{"formula": "Li1 Sn3 Ti6 Zn2", "sg": "C2/m, no. 12", "xc": "rev-vdW-DF2", "density of states within about 0.4 eV of the Fermi level [states/eV per atom]": 0.891}
{"formula": "Ge8 Pb3 Sn1", "sg": "Pmm2, no. 25", "xc": "HLE17", "density of states within about 0.4 eV of the Fermi level [states/eV per atom]": 0.146}
{"formula": "Ga1 Ru2 Sc3", "sg": "P4/mmm, no. 123", "xc": "hybrid DFT (HSE06)", "density of states within about 0.4 eV of the Fermi level [states/eV per atom]": 0.365}
{"formula": "MgSc2Hf", "sg": "Cmmm", "xc": "vdW-DF-C09", "density of states within about 0.4 eV of the Fermi level [states/eV per atom]": 1.062}
{"formula": "V4Fe3Co3Al2", "sg": "I4/mmm", "xc": "optPBE-vdW", "density of states within about 0.4 eV of the Fermi level [states/eV per atom]": 1.043, "spin polarisation near the Fermi level [%]": 31.22, "largest spin moment on one atom [μB]": 1.227, "energy of mixing from V2Fe3Al and V2Co3Al in the P4/mmm structure [meV/atom]": 4.617}
{"formula": "Au3 In1 O6 Tl2", "sg": "C2/m, no. 12", "xc": "DFT (LDA)", "density of states within about 0.4 eV of the Fermi level [states/eV per atom]": 0.272}
{"formula": "Ag1 Hf1 Pd3 Zr1", "sg": "Imm2, no. 44", "xc": "DFT (LDA)", "density of states within about 0.4 eV of the Fermi level [states/eV per atom]": 0.438}
{"formula": "Co1 Fe1 Pt2", "sg": "P4/mmm, no. 123", "xc": "vdW-DF-cx", "density of states within about 0.4 eV of the Fermi level [states/eV per atom]": 0.911, "spin polarisation near the Fermi level [%]": -37.25, "largest spin moment on one atom [μB]": 2.952}
{"formula": "S1 Se3 Ta4 Zr4", "sg": "I4mm, no. 107", "xc": "rev-vdW-DF2", "density of states within about 0.4 eV of the Fermi level [states/eV per atom]": 0.541}
{"formula": "Hf2 Pt9 Ti1", "sg": "P-3m1, no. 164", "case": "-2.25% biaxial strain in the (0001) plane, other dimensions held", "xc": "r²SCAN+rVV10", "density of states within about 0.4 eV of the Fermi level [states/eV per atom]": 0.385, "energy relative to the unstrained cell [meV/atom]": 33.55, "mean in-plane stress, positive in tension [GPa]": -16.33}
{"formula": "Ti3GaC2 MAX phase", "xc": "DFT (LDA)", "density of states within about 0.4 eV of the Fermi level [states/eV per atom]": 0.308}
{"formula": "Ba2 Ge1 Mg4 Si3 Sr2", "sg": "I4mm, no. 107", "xc": "BLYP", "density of states within about 0.4 eV of the Fermi level [states/eV per atom]": 0.128}
{"formula": "Ag2 In1 Sc1 Ti2", "sg": "I4mm, no. 107", "xc": "DFT-PBEsol", "density of states within about 0.4 eV of the Fermi level [states/eV per atom]": 1.096, "spin polarisation near the Fermi level [%]": 9.34, "shear modulus (Hill average) [GPa]": 35.14, "Young's modulus (Hill average) [GPa]": 94.47, "highest zone-centre vibration of the computed cell [cm⁻¹]": 244.1, "largest spin moment on one atom [μB]": 0.871}
{"formula": "Co1 Ta2", "sg": "I4/mcm, no. 140", "xc": "DFT (r2SCAN)", "density of states within about 0.4 eV of the Fermi level [states/eV per atom]": 0.872}
{"formula": "VSeCl", "sg": "P21/m", "xc": "optB88-vdW", "remark": "doubtful: the result may owe much to the strain of another method's geometry", "density of states within about 0.4 eV of the Fermi level [states/eV per atom]": 0.623, "spin polarisation near the Fermi level [%]": -13.91, "largest spin moment on one atom [μB]": 0.310}
{"formula": "rock-salt VC", "xc": "DFT-PBEsol", "density of states within about 0.4 eV of the Fermi level [states/eV per atom]": 0.546, "shear modulus (Hill average) [GPa]": 227.3, "Young's modulus (Hill average) [GPa]": 554.3, "elastic constant C11 [GPa]": 701.6, "elastic constant C12 [GPa]": 143.2, "elastic constant C44 [GPa]": 198.0, "experimental value": "shear modulus = 157 GPa (298 K), Young's modulus = 430 GPa (cubic)"}